Simulation summary

| compound | space group | case | theory | remark | formation enthalpy [eV] |
|---|---|---|---|---|---|
| Zn7Mo | #225 | C(i)^{0}, 32-atom cell, Mo-rich | SevenNet-0 (machine-learned potential) | - | 2.18 |
| AlGa6As6Sb | #1 | Sb(Ga)^{0} (site 3 of 6), 28-atom cell, from the pure elements | PBE | doubtful: it includes the strain energy of another functional's geometry | 2.41 |
| Zn7HgS6Se2 | #8 | V(S)^{0} (site 6 of 6), 32-atom cell, from the pure elements | PBE | - | 3.43 |
| SnPb2S2Se | #156 | Pb(i)^{0}, 24-atom cell, from the pure elements | RPBE | doubtful: it includes the strain energy of another functional's geometry | 3.72 |
| SnBr2 | #62 | V(Sn)^{0}, 24-atom cell, Br-rich | LDA | doubtful: it includes the strain energy of another functional's geometry | -0.35 |
| YC6 | P63/mmc | neutral Y vacancy, 42-atom cell, C-rich | PET-OMAD-S (machine-learned potential) | - | 0.03 |
| ferroelectric NbLiO3 | #161 | V(Nb)^{0}, 40-atom cell, from the pure elements | PBEsol | - | 17.53 |
| Si2CGe | #156 | V(Ge)^{0} (site 3 of 3), 36-atom cell, from the pure elements | SCAN | doubtful: it includes the strain energy of another functional's geometry | -0.20 |
| SnMg2SiN4 | #82 | V(Mg)^{0} (site 2 of 2), 32-atom cell, from the pure elements | PBE | - | 6.23 |
| SnSi4Ge5 | #44 | Si(Ge)^{0} (site 2 of 5), 30-atom cell, from the pure elements | PBEsol | - | 0.06 |
| MoNbN2 | #187 | Mo(Nb)^{0}, 36-atom cell, from the pure elements | PBE | doubtful: it includes the strain energy of another functional's geometry | 1.59 |
| Ti2LaKO6 | #38 | V(Ti)^{0}, 40-atom cell, from the pure elements | r2SCAN+D3(BJ)-ATM | doubtful: it includes the strain energy of another functional's geometry | 15.83 |
| NiSr2TeO6 | #87 | H(i)^{0}, 30-atom cell, from the pure elements | PBE | - | 0.21 |
| SiO2 | #1 | H(i)^{0}, 24-atom cell, O-rich | PBE | - | 2.25 |
| orthorhombic NaO4Cl | - | V(O)^{0} (site 2 of 2), 36-atom cell, from the pure elements | PBEsol | - | 0.43 |
| baddeleyite-type TaNO | - | O(i)^{0}, 24-atom cell, from the pure elements | PBE | - | 1.92 |
| ZnMg3O4 | #166 | H(i)^{0}, 32-atom cell, from the pure elements | WC | doubtful: it includes the strain energy of another functional's geometry | 3.12 |
| Zn3CdS3Se | #8 | S(i)^{0}, 32-atom cell, from the pure elements | PBEsol | - | 1.91 |
| ZnHgS2 | #156 | Zn(Hg)^{0}, 36-atom cell, from the pure elements | PBE | - | -1.38 |
| HfSiO4 | #141 | Si(Hf)^{0}, 36-atom cell, from the pure elements | PET-OMat-S (machine-learned potential) | - | 6.97 |
| Tl2O | - | V(O)^{0} in a sheet, 36-atom cell, O-rich | LDA | doubtful: it includes the strain energy of another functional's geometry | 2.70 |
| Zr2Hf2C3N | #166 | V(N)^{0}, 32-atom cell, from the pure elements | SevenNet-l3i5 (machine-learned potential) | - | 3.22 |
| theta-Al2O3 | - | O(i)^{0}, 60-atom cell, O-rich | SevenNet-0 (machine-learned potential) | - | 2.42 |
| Cs2ClBr | #123 | V(Cs)^{0}, 32-atom cell, from the pure elements | PBEsol | - | 4.55 |
| Cd3SeTe2 | #156 | V(Se)^{0}, 24-atom cell, from the pure elements | PBE+D3 | doubtful: it includes the strain energy of another functional's geometry | 2.89 |
| Ge3Si7 | #160 | Ge(Si)^{0} (site 2 of 7), 40-atom cell, Si-rich | PBEsol | - | -0.04 |
| Ti2HfBa3O9 | #35 | V(O)^{0} (next to 1 Hf and 1 Ti), 30-atom cell, from the pure elements | SevenNet-l3i5 (machine-learned potential) | - | 5.78 |
| SiGe7 | #38 | V(Ge)^{0} (site 2 of 5), 32-atom cell, Si-rich | PBE | doubtful | 2.31 |
| Ta2NbN3 | P-6 | neutral Ta vacancy (6-fold site), 36-atom cell, from the pure elements | PET-OMAD-S (machine-learned potential) | - | 3.99 |
| MnLaSi | #129 | V(Si)^{0}, 24-atom cell, from the pure elements | MACE-MPA-0 (machine-learned potential) | - | 3.03 |
| MoGeSi | I4mm | neutral Ge vacancy, 27-atom cell, from the pure elements | PET-OMAD-S (machine-learned potential) | - | 1.89 |
| CuSrP | #194 | V(Sr)^{0}, 24-atom cell, from the pure elements | r²SCAN | - | 3.61 |